First-principles data

- gaseous InMe3(C2H4), name: (ethylene)trimethylindium: B2GP-PLYP-D3(BJ)//ωB97X-D3(BJ) (remark: not checked against measurements) vertical ionization energy 8.64 eV, adiabatic ionization potential 7.62 eV, adiabatic electron affinity 0.31 eV, VDE (anion) 1.59 eV
- gaseous CuCp(thf), name: (cyclopentadienyl)(tetrahydrofuran)copper: B2GP-PLYP-D3(BJ)//ωB97X-D3(BJ) (remark: not checked against measurements) vertical ionization energy 6.95 eV
- gaseous Mo(NH2)3, name: triamidomolybdenum: r2SCAN-D4//ωB97X-D3(BJ) (remark: not checked against measurements) vertical ionization energy 7.98 eV, adiabatic ionization potential 6.50 eV, EA (vertical) 0.19 eV, adiabatic electron affinity 0.25 eV, VDE (anion) 0.21 eV
- gaseous Ga(OSiH3), name: (siloxo)gallium: B2GP-PLYP-D3(BJ)//ωB97X-D3(BJ) (remark: not checked against measurements) vertical ionization energy 10.02 eV, adiabatic ionization potential 9.59 eV
- gaseous SbHF, name: fluorohydridoantimony: PBE0-D3(BJ)//ωB97X-D3(BJ) (remark: not checked against measurements) vertical ionization energy 8.78 eV, adiabatic ionization potential 8.73 eV, EA (vertical) 1.26 eV, adiabatic electron affinity 1.34 eV, VDE (anion) 1.40 eV
- gaseous CHBrI, name: bromoiodomethyl radical: CCSD(T)//ωB97X-D3(BJ) (remark: not checked against measurements) vertical ionization energy 7.97 eV, EA (vertical) 0.80 eV, adiabatic electron affinity 1.84 eV, VDE (anion) 2.71 eV
- gaseous IrCp(CNMe), name: (cyclopentadienyl)(methyl isocyanide)iridium: B2GP-PLYP-D3(BJ)//ωB97X-D3(BJ) (remark: not checked against measurements; a ground state's spin is unsure) vertical ionization energy 6.15 eV, adiabatic ionization potential 5.97 eV, EA (vertical) 0.82 eV, adiabatic electron affinity 1.58 eV
- gaseous Si(NMe2)(OEt), name: (dimethylamido)(ethoxo)silicon: CCSD(T)//ωB97X-D3(BJ) (remark: not checked against measurements) vertical ionization energy 8.56 eV, adiabatic ionization potential 7.99 eV
- gaseous CuF(vtms), name: fluoro(vinyltrimethylsilane)copper: PBE0-D3(BJ)//ωB97X-D3(BJ) (remark: not checked against measurements; the double hybrid and the other functionals disagree) vertical ionization energy 9.08 eV, adiabatic ionization energy (rearranged cation) 8.55 eV
- gaseous TiMe3, name: trimethyltitanium: PBE0-D3(BJ)//ωB97X-D3(BJ) (remark: not checked against measurements) vertical ionization energy 7.31 eV, adiabatic ionization potential 6.91 eV, EA (vertical) 0.15 eV
- gaseous WOF2, name: difluorooxotungsten: B2GP-PLYP-D3(BJ)//ωB97X-D3(BJ) (remark: not checked against measurements) vertical ionization energy 9.30 eV, adiabatic ionization potential 9.18 eV, EA (vertical) 1.16 eV, adiabatic electron affinity 1.47 eV, VDE (anion) 1.89 eV
- gaseous PF2Br, name: bromodifluorophosphine: PBE0-D3(BJ)//ωB97X-D3(BJ) vertical ionization energy 10.78 eV
- gaseous COCl2, name: carbonyl chloride: B2GP-PLYP-D3(BJ)//ωB97X-D3(BJ) vertical ionization energy 11.94 eV, adiabatic ionization potential 11.51 eV
- gaseous MoF, name: molybdenum monofluoride: ωB97M-V//ωB97X-D3(BJ) (remark: not checked against measurements) vertical ionization energy 7.91 eV, adiabatic ionization potential 7.86 eV, EA (vertical) 0.87 eV
- gaseous IrHCl3, name: trichlorohydridoiridium: ωB97M-V//ωB97X-D3(BJ) (remark: not checked against measurements; spin-contaminated) vertical ionization energy 9.66 eV
- gaseous GeMe(NMe2), name: (dimethylamido)(methyl)germanium: PBE0-D3(BJ)//ωB97X-D3(BJ) (remark: not checked against measurements) vertical ionization energy 8.12 eV, adiabatic ionization potential 7.73 eV, adiabatic electron affinity 0.13 eV, VDE (anion) 0.46 eV
- gaseous Ru(C2H4)(CO)2, name: dicarbonyl(ethylene)ruthenium: ωB97M-V//ωB97X-D3(BJ) (remark: not checked against measurements) vertical ionization energy 8.06 eV, EA (vertical) 0.67 eV, adiabatic electron affinity 1.52 eV, VDE (anion) 2.73 eV
- gaseous CoCp(CO)(PH3), name: carbonyl(cyclopentadienyl)(phosphine)cobalt: r2SCAN-D4//ωB97X-D3(BJ) (remark: not checked against measurements; the double hybrid and the other functionals disagree) vertical ionization energy 6.74 eV, adiabatic ionization potential 6.49 eV, adiabatic electron affinity 0.39 eV
- gaseous MoO2Me, name: methyldioxomolybdenum: ωB97M-V//ωB97X-D3(BJ) (remark: not checked against measurements) vertical ionization energy 8.91 eV, adiabatic ionization potential 8.64 eV, EA (vertical) 1.59 eV
- gaseous SnF3Br, name: bromotrifluorotin: ωB97M-V//ωB97X-D3(BJ) (remark: not checked against measurements) vertical ionization energy 12.21 eV, adiabatic ionization potential 11.57 eV, EA (vertical) 1.42 eV, adiabatic electron affinity 2.58 eV, VDE (anion) 3.89 eV
- gaseous 2-C5F8, name: octafluoro-2-pentyne: B2GP-PLYP-D3(BJ)//ωB97X-D3(BJ) vertical ionization energy 12.56 eV, adiabatic ionization potential 11.77 eV, adiabatic electron affinity 1.00 eV
- gaseous SiO(OH), name: hydroxooxosilicon: ωB97M-V//ωB97X-D3(BJ) (remark: not checked against measurements) vertical ionization energy 10.22 eV, adiabatic ionization potential 9.10 eV, EA (vertical) 2.25 eV, adiabatic electron affinity 2.62 eV, VDE (anion) 2.93 eV
- gaseous InMe(NH3), name: ammine(methyl)indium: r2SCAN-D4//ωB97X-D3(BJ) (remark: not checked against measurements) vertical ionization energy 6.68 eV, adiabatic ionization potential 6.42 eV
- gaseous IrCp(CO)(NCMe), name: (acetonitrile)(carbonyl)(cyclopentadienyl)iridium: r2SCAN-D4//ωB97X-D3(BJ) (remark: not checked against measurements) vertical ionization energy 6.15 eV, adiabatic ionization potential 6.09 eV, adiabatic EA with the anion optimized to a complex of weakly interacting fragments 0.51 eV, anion vertical detachment energy (anion consists of loosely bound fragments) 2.19 eV
- gaseous P(OEt), name: ethoxophosphorus: B2GP-PLYP-D3(BJ)//ωB97X-D3(BJ) (remark: not checked against measurements) vertical ionization energy 8.05 eV, adiabatic ionization potential 7.68 eV, EA (vertical) 0.43 eV, adiabatic electron affinity 0.57 eV, VDE (anion) 0.69 eV
- gaseous Zn(dmae)2, name: bis(2-dimethylaminoethoxo)zinc: PBE0-D3(BJ)//ωB97X-D3(BJ) (remark: not checked against measurements) vertical ionization energy 7.62 eV, adiabatic ionization energy (rearranged cation) 7.17 eV
- gaseous CoO2, name: cobalt dioxide: B2GP-PLYP-D3(BJ)//ωB97X-D3(BJ) (remark: not checked against measurements; a ground state's spin is unsure) vertical ionization energy 10.73 eV, EA (vertical) 3.09 eV, adiabatic electron affinity 3.22 eV
- gaseous AlMe(OMe), name: methoxo(methyl)aluminium: CCSD(T)//ωB97X-D3(BJ) (remark: not checked against measurements) vertical ionization energy 7.27 eV, adiabatic ionization potential 6.38 eV, EA (vertical) 0.84 eV, adiabatic electron affinity 1.17 eV, VDE (anion) 1.40 eV
- gaseous NH, name: imidogen: PBE0-D3(BJ)//ωB97X-D3(BJ) (remark: not checked against measurements) vertical ionization energy 13.74 eV, EA (vertical) 0.23 eV, adiabatic electron affinity 0.23 eV, VDE (anion) 0.23 eV
- gaseous Si2F6, name: hexafluorodisilane: B2GP-PLYP-D3(BJ)//ωB97X-D3(BJ) vertical ionization energy 13.00 eV, adiabatic ionization potential 11.46 eV, adiabatic electron affinity 0.49 eV
- gaseous Ga(PH3), name: (phosphine)gallium: ωB97M-V//ωB97X-D3(BJ) (remark: not checked against measurements) vertical ionization energy 5.43 eV, adiabatic ionization potential 5.29 eV, EA (vertical) 0.11 eV, adiabatic electron affinity 0.23 eV, VDE (anion) 0.28 eV
- gaseous RhMe(CO)2, name: dicarbonyl(methyl)rhodium: B2GP-PLYP-D3(BJ)//ωB97X-D3(BJ) (remark: not checked against measurements) vertical ionization energy 8.64 eV, adiabatic ionization potential 8.05 eV, EA (vertical) 1.09 eV, adiabatic electron affinity 1.52 eV, VDE (anion) 1.97 eV